| Formula | Symmetry | Case | Functional | Remark | Result |
|---|---|---|---|---|---|
| initially bare AlN(10-10) with 6.5 N per nm² removed and 3 F put in place of each | - | removal of one surface atom as AlF3(g), 0.93 nm² cell | rev-vdW-DF2//r²SCAN+rVV10 | not checked against measurements; a rebuilt layer, which a real surface needn't reach; an upper bound | energy cost of removal at the easiest site found, with any ligands abstracted from the surface 2.80 eV |
| silicon (Si) | Fd-3m | Fe on an interstitial site at the 90° Lomer dislocation, Burgers vector 1/2⟨110⟩, line along ⟨110⟩, glide plane (001), core structure: 5/7 ring, one defect per 15.4 Å of line | r2SCAN | this method missed its lab check; the crystal between the cell's cores is strongly sheared | dislocation binding energy of the defect with charge +1, positive if attractive 0.30 eV; dislocation binding energy of the defect with charge 0, positive if attractive 0.22 eV |
| In-Ga-O in the amorphous phase (In:Ga at. ratio 3:1) | - | O atom (neighbours Ga at 1.84 Å (which has 4 O), In at 2.17 Å (5 O), In at 2.25 Å (5 O), In at 2.42 Å (5 O); 3.09 Å from the defect) at an O vacancy (charge +1; the missing O was bonded to 4 In; nearest metals In at 2.0 Å, In at 2.2 Å, In at 2.3 Å, In at 3.0 Å and Ga at 3.2 Å) | r2SCAN | not checked against measurements; a learned potential made the glass; it may ionize in a larger cell; this form is never the stable one in HSE06 | ¹⁷O Fermi contact term -80.0 MHz; principal ¹⁷O HFCC (smallest in magnitude) -70.0 MHz; ¹⁷O hyperfine tensor eigenvalue of second-largest magnitude -71.0 MHz; ¹⁷O HFC tensor principal value of greatest magnitude -98.0 MHz |
| CH2NC on Cu(111) | - | - | optB88-vdW//rev-vdW-DF2 | the same calculation in rev-vdW-DF2 missed its lab check | E_f [CH4(g)/NH3(g)/H2(g) reference] 4.13 eV |
| rock-salt magnesium oxide | - | H in an interstitial position | DD-RSH-CAM | - | nearest-neighbour H–O distance, charge state +1 0.95 angstrom; nearest-neighbour H–Mg distance, charge state -1 1.77 angstrom |
| gaseous Cr(CO)6 | - | name: hexacarbonylchromium | ωB97M-V without VV10//ωB97X-D3(BJ) | - | dipole moment μ 0.00 D |
| Ga-Zn-O in the amorphous phase (Ga:Zn at. ratio 1:5) | - | Ga atom (bonded to 4 O; 3.09 Å from the defect) at an O vacancy (charge +2; the missing O was bonded to 1 Ga and 2 Zn; nearest metals Zn at 2.3 Å, Zn at 2.6 Å, Zn at 2.7 Å, Zn at 2.7 Å and Ga at 3.1 Å) | LAK on r²SCAN geometries | such values missed their lab check; a learned potential made the glass; includes a lasting rearrangement of the glass | ⁷¹Ga quadrupole coupling C_Q (eQV_zz/h) 25.9 MHz |
| bare RuAl(110) | - | surface Ru atom (bonded to 6 Al and 4 Ru, and to 2 C of the adsorbate; 0.2 Å above the adsorbate-free surface's top heavy atom; one of 2 alike) beside intact adsorbed CpH, coverage 1.00 per nm² | RPBE ΔSCF on r²SCAN+rVV10 geometries | its lab check passed, but had no case like this; its calibration, in a metal, may not carry over | binding energy E_b of the ruthenium 3d5/2 level with respect to the Fermi energy after calibration to one experimental line 278.99 eV |
| the reaction (CH3)2NNH2* → CH3N(CH3)NH* + H* on N/Ti-terminated TiN(100) | - | - | harmonic transition-state theory on RPBE//rev-vdW-DF2 | - | log10 k_f(200 °C) in s⁻¹ 5.8; log10 k_f(300 °C) in s⁻¹ 7.0; log10 k_f(400 °C) in s⁻¹ 7.8; base-10 logarithm of the per-site reverse rate constant in s⁻¹ at 300 °C and unit coverages 7.1; log10 of the reaction probability per incident gas molecule at 300 °C -11.3 |
| amorphous In-Ga-Zn oxide (In:Ga:Zn = 2:3:1) | - | Ga atom (bonded to 4 O; 3.32 Å from the defect) at interstitial H (charge +1; as a hydroxyl; nearest metals In at 2.7 Å, In at 2.8 Å, In at 2.9 Å, In at 2.9 Å and In at 3.0 Å) | LAK on r²SCAN geometries | such values missed their lab check; a learned potential made the glass | ⁷¹Ga quadrupole coupling C_Q (eQV_zz/h) 11.8 MHz |
| 6-cation-layer free-standing (100) slab of C2/m θ-Al2O3 | - | indexed on a 11.8 × 2.9 × 5.6 Å cell, 2×1 cell, with 3 HF taken up on each face per 33 Å² cell | r²SCAN+rVV10 | not checked against measurements | mean d(cation–F) for 1-coordinate F at the surface 1.79 angstrom; mean QTAIM charge of surface fluorine bonded to 1 cation -0.84 e; average bond length d_avg of surface F coordinated to 3 metal atoms 2.08 angstrom; average Bader charge of surface F_3c -0.90 e; avg. Bader charge of surface FH (no cation bonds) -0.02 e; average bond length d_avg of surface O coordinated to 3 metal atoms 1.82 angstrom |
| Si-substituted Pbca ZrO2 (antipolar orthorhombic), Si/(all cations) = 6.25% | - | clamped to the polar phase's (111) plane at -2% biaxial strain, in its own lowest orientation, one quasi-random Zr30Si2O64 cell | r²SCAN+rVV10 | - | ECN of Si 4.3; mean interatomic distance from Si to its bonded neighbors 1.714 angstrom; ECN of Zr 6.7; mean interatomic distance from Zr to its bonded neighbors 2.135 angstrom; ECN of O 3.1; mean interatomic distance from O to its bonded neighbors 2.081 angstrom |
| rutile TiO2 supercell (8 formula units) with 3 Sn substituting for Ti | - | one quasi-random cell, stress-free | LDA | not checked against measurements | excess energy over the rutile end members, 0.625 TiO2 + 0.375 SnO2 91.6 meV per formula unit |
| InF3(01-12) surface | - | reaction In* + 3 F* + 3 SiI4(g) → In vacancy + InI3(g) + 3 SiFI3(g) at a top In atom (originally bonded to 6 F), 1.17 nm² cell | r²SCAN+rVV10 | this method missed its lab check on which materials etch | net reaction energy per atom removed 0.47 eV |
| bare Cu(111) versus methylated amorphous SiO2 (a model of SiOCH), with 2.8 Si-CH3 and 1.4 OH per nm² | - | initial uptake of TiBr4 with no inhibitor, precursor at 10 Pa | transition-state theory on rev-vdW-DF2//r²SCAN+rVV10 (no better than guessing on published processes) | this method missed its lab check on sticking probabilities; first steps on ideal surfaces, not a film's selectivity; one patch of a glass that a learned potential made; the limits are for a further step that takes 1 s or no time; the slab may have a lower form; this approach missed its lab check on selectivity; uptake on Cu(111) is rough | lower limit of log10 of the uptake-rate ratio Cu(111)/SiOCH at 250 °C 0.1; lower limit of log10 of the uptake-rate ratio Cu(111)/SiOCH at 400 °C -2.5; lower limit of log10 of the uptake-rate ratio Cu(111)/SiOCH at 550 °C -4.2; upper limit of log10 of the uptake rate on Cu(111) over that on SiOCH at 250 °C 4.6; upper limit of log10 of the uptake rate on Cu(111) over that on SiOCH at 400 °C 4.6; upper limit of log10 of the uptake rate on Cu(111) over that on SiOCH at 550 °C 4.5 |
| F on O's site in amorphous InGaZnO4 (cooled at 270 K/ps) | - | at an O site originally bonded to Ga at 1.90 Å, Ga at 2.04 Å, In at 2.12 Å, In at 2.30 Å | HSE06 | a learned potential made the glass; not checked against measurements; one site in one model | E_c − ε(-/+) -0.92 eV |
| amorphous HfO2 with 6.7 OH per nm², carrying the product of MoF6 → MoF5* + F* (with one of the surface's O pulled off it and onto the Mo in the product's settled form) | - | H2 adsorbed, 1.19 nm² cell | r²SCAN+rVV10 | one patch of a glass that a learned potential made; the precursor's own reaction is doubtful | dipole moment change per cell upon adsorption (positive end outward = positive) -0.01 e Å; shift in the adsorption energy due to zero-point vibrations 0.06 eV; entropy change on adsorption (harmonic approximation, 250 °C, 1 bar) -75 J/(mol K) |
| Ruddlesden-Popper form of Ca4Sn3O10 | - | stress-free, space group P21/c, the ideal Ruddlesden-Popper cell's axes a ≤ b | LDA | the same calculation in r2SCAN+rVV10 missed its lab check; the Ruddlesden-Popper cell can't hold tilts that may lower it | a-axis soft-mode frequency 307 1/cm; soft TO mode frequency for E ∥ b 307 1/cm; soft-mode frequency ω_s in the c direction 158 1/cm; relative weight of the soft mode in the phonon part of the permittivity (E ∥ a) 0.16; relative contribution of the soft mode to the lattice dielectric constant along b 0.16; fraction of the c-axis ionic permittivity due to the soft mode 0.11 |
| amorphous In-Zn oxide (In:Zn = 5:1) | - | H atom (of a hydroxyl; nearest O at 1.048 and 1.34 Å; its O has In at 2.17 Å (which has 6 O), In at 2.17 Å (5 O), In at 2.18 Å (5 O)) at interstitial H (charge -1; as a hydroxyl; nearest metals In at 2.7 Å, In at 2.8 Å, In at 2.8 Å, In at 2.8 Å and In at 2.9 Å) | r2SCAN | such values missed their lab check, which had only other elements; a learned potential made the glass; metals trap two of the electrons, and in HSE06 such forms are almost never as stable as charge +1; includes a lasting rearrangement of the glass | NQCC C_Q for ²H 0.112 MHz; quadrupolar asymmetry parameter η_Q 0.01 |
| C2/m β-Ga2O3 with 4.17% La-for-Ga substitution (1.6×10²¹ dopants per cm³) | - | periodic array of neutral dopants, site beside 6 O, at the undoped r2SCAN lattice, site symmetry m, no spin-orbit coupling | HSE06 on r²SCAN geometries | not checked against measurements | computed average in-gap impurity band energy relative to the VBM 0.12 eV; computed low-energy edge of the impurity band in the forbidden gap, measured from the VB top 0.06 eV; computed highest energy of the in-gap dopant band relative to the VB edge 0.15 eV; filling fraction of the dopant-induced band in the gap 100 %; La character of the in-gap impurity band 6 %; proportion of the impurity-induced gap states on the lanthanum atom's nearest neighbours 52 % |
| Cl–Cd pair (neutral atoms, isolated) | - | lowest electronic state found, relative to the separate atoms | scalar-relativistic r²SCAN | not checked against measurements; the basis may hold a barely bound electron too tightly | interatomic potential energy U(r) at r = 0.45 Å 1998.3 eV |
| Ga-Zn-O in the amorphous phase (Ga:Zn at. ratio 1:2) | - | O atom (neighbours Ga at 1.79 Å (which has 3 O), Zn at 1.94 Å (4 O), Zn at 1.96 Å (4 O); 3.23 Å from the defect) at an O vacancy (charge +1; the missing O was bonded to 1 Ga and 2 Zn; nearest metals Zn at 1.7 Å, Ga at 1.9 Å, Zn at 2.5 Å, Zn at 3.4 Å and Zn at 3.4 Å) | HSE06 on r²SCAN geometries | a learned potential made the glass; this form is never the stable one in HSE06 | spin-up minus spin-down s-electron count in the atomic PAW sphere 0.003 electrons; p component of the local spin magnetization in the PAW sphere 0.054 electrons |
| cobalt disilicide (CoSi2) | Fm-3m | Ag diffusion via vacancies, on Si's site, paired with a vacancy of Si | PBEsol on r²SCAN geometries | not checked against measurements; a structure wasn't relaxed in its final electronic state; an upper bound; activation energies built on it missed their lab check | 3D migration barrier 1.50 eV; maximum saddle-point energy of the dopant-moving jumps, with the lowest dopant–vacancy pair as zero 1.30 eV |
| gaseous B(NCO)3 | - | name: tris(isocyanato)borane | ωB97M-V//ωB97X-D3(BJ) | - | B 2p character of the excess-electron orbital in the relaxed anion 47 %; C 2p character of the excess-electron orbital in the relaxed anion 21 %; O 2p character of the excess-electron orbital in the relaxed anion 13 %; B 2s character of the excess-electron orbital in the relaxed anion 8 %; proportion of the added electron's orbital lying outside the occupied shells of the free atoms at the optimized anion geometry 8 %; root-mean-square (RMS) radius of the orbital occupied by the extra electron in the geometry-optimized anion 2.3 angstrom |
| CCCC* dissociation to 2 C2* on the Al/Sc termination of Al3Sc(111) | - | - | harmonic transition-state theory on optB88-vdW//rev-vdW-DF2 | the same calculation in rev-vdW-DF2 missed its lab check on barriers; the surface itself rearranges | base-10 logarithm of the per-site reverse rate constant in s⁻¹ at 300 °C and unit coverages -0.4 |
| Si–O bond cleavage in SiF3-OSiH3 (a cluster model of SiO2) by H3PO4 together with H3O⁺ in aqueous solution | - | 3 further explicit waters, etchant at 1 mol/L, its parts already together, associative path | PBE0-D3(BJ)/SMD//B3LYP-D4 | this method missed its lab check; the change with temperature is unreliable; rough, as its top isn't a saddle | base-10 logarithm of the per-bond Eyring rate in s⁻¹ at 80 °C and a pre-associated etchant concentration of 1 mol L⁻¹ 4.4; base-10 logarithm of the per-bond Eyring rate in s⁻¹ at 160 °C and a pre-associated etchant concentration of 1 mol L⁻¹ 4.3 |
| interstitial O in a stack of amorphous HfO2 between W(110) electrodes with 6.2 more O per nm² | - | 8.5 Å from the electrode's outer plane at interface 1, in the amorphous HfO2, 8.8×10¹³ per cm² | LAK | one site in one model; includes a wider rearrangement of the stack; a lone defect's would differ; only one void was searched; not checked against measurements | defect formation energy for electrons exchanged with the electrode Fermi level, with respect to O2 molecules -3.49 eV |
| clean (110) surface of GaAs | - | reaction CBr4(g) → CBr3* + Br* (dissociative adsorption; CBr3 goes to the As atom and Br to the Ga atom) at two bonded surface atoms (bare Ga and bare As), 1.35 nm² cell | r²SCAN+rVV10 | - | new C-As bond length in the product 2.02 angstrom; new Br-Ga bond length in the product 2.33 angstrom |
| SiHBr3 adsorbed on Si-terminated tetragonal MoSi2(112) | - | - | r²SCAN+rVV10//rev-vdW-DF2 | the same calculation in rev-vdW-DF2 missed its lab check | adsorption energy E_ads (negative = bound) -0.53 eV; E_f [HBr(g)/SiH4(g)/H2(g) reference] -2.93 eV |
| clean Ru(0001) vs. amorphous SiO2 with 4.1 OH/nm² | - | initial uptake of tricarbonyl(trimethylenemethane)ruthenium after the inhibitor C6H6 (100 Pa; a layer with a one-molecule gap in each cell wherever it stays), precursor at 10 Pa | transition-state theory on optB88-vdW//r²SCAN+rVV10 (no better than guessing on published processes) | r2SCAN+rVV10 missed its lab check on sticking probabilities; first steps on ideal surfaces, not a film's selectivity; one patch of a glass that a learned potential made; the reference surface relaxed to a lower form; the slab has a lower form; this approach missed its lab check on selectivity; uptake on Ru(0001) may be too high | orders of magnitude by which uptake on Ru(0001) is faster than on SiO2 at 150 °C 4.6 |
| dissociative attachment of a free electron to an isolated PbCl molecule to form Pb⁻ and Cl | - | - | CCSD(T)//ωB97X-D3(BJ) | not checked against measurements | thermodynamic threshold (T = 0 K) 2.69 eV |
| WC | P-6m2 | WC-type structure, in shear on (0001) along [1-100], other stresses relaxed | r2SCAN | - | minimum eigenvalue of the acoustic tensor at 14% shear strain 61.0 GPa |